First-principles data

Formula; Symmetry; Case; Theory; Remark; Result
CrCs2I6Tl; Fm-3m; -; r²SCAN + spin-orbit coupling; -; "magnetocrystalline anisotropy K -0.0011 MJ/m³; MCA energy -0.0029 meV per magnetic atom"
P-62m TaN(11-20)/Fm-3m Co2MnSn(100) junction; -; -; r²SCAN+rVV10; -; ΔΦ (film relative to the substrate) 0.83 eV
amorphous Al-O-N (42.9 at.% O and 14.3 at.% N, balance Al); -; point defect Ag_i, mean over sites; HSE; "this method failed its lab check in oxides; a learned potential made the glass"; effective correlation energy U_eff at q = 0 -0.32 eV
amorphous HfO2; -; interstitial Ca; HSE; "this method failed its lab check; a learned potential made the glass; the carrier often lies away from the defect"; standard deviation over sites of the +2/0 transition level above the valence band edge 0.13 eV
IrMnP2Sr; I-4m2; -; r²SCAN; -; main component Vzz of the EFG tensor at Mn 1.61 ×10²¹ V/m²
RbZnBe3F9; P-6c2; at 300 K; r²SCAN; -; c-axis lattice thermal conductivity of a single 100 nm grain 1.7 W/mK
NiO6RhY2; C2/m; -; r²SCAN+U; -; magnetization M 0.00 Bohr magnetons per atom
4H SiC(0001)A/Fddd Ag2SeO4(001) junction; -; -; r²SCAN+rVV10; -; "ideal work of separation 3.73 J m⁻²; shortest distance across the interface 1.42 Å"
IrNSr2; P4/mmm; -; r²SCAN+rVV10; -; "main component Vzz of the EFG tensor at Ir -56.8 ×10²¹ V/m²; EFG asymmetry (Ir) 0.00"
Ba2IrSnN; P4/mmm; -; r²SCAN+rVV10; -; "main component Vzz of the EFG tensor at Ir -62.8 ×10²¹ V/m²; EFG asymmetry (Ir) 0.00"
Sb2Se2Te; R-3m; -; HSE06 + spin-orbit coupling; -; "600 K thermoelectric power (TEP) without doping -106 μV K⁻¹; 900 K thermoelectric power (TEP) without doping -57 μV K⁻¹"
GaN/In0.125Al0.1875Ga0.6875N on GaN(10−10); -; -; HSE06 + spin-orbit coupling; this method failed a lab check: barrier for holes; valence band discontinuity ΔEv (positive if higher in the first layer) 0.027 eV
Li3NbO4; P2/c; F on O's site, site 4g at 0.26 0.14 0.02, in the growth that favours it most; r²SCAN with HSE06 band edges; -; defect formation energy E^f for a mid-gap Fermi level -0.48 eV
K2SnCl6; P21/c; electrons; HSE06 + spin-orbit coupling; -; thermopower S with 1e+21 carriers/cm³ at 900 K -58 μV K⁻¹
CaIrRh; Imma; 193Ir nuclear gamma resonance (NGR) spectrum; r²SCAN; -; "quadrupole splitting ΔEQ of Ir -1.69 mm/s; main component Vzz of the EFG tensor at Ir -10.8 ×10²¹ V/m²; EFG asymmetry (Ir) 0.29"
Pd4Pt; I4/m; -; r²SCAN; -; "main component Vzz of the EFG tensor at Pt 0.06 ×10²¹ V/m²; EFG asymmetry (Pt) 0.00"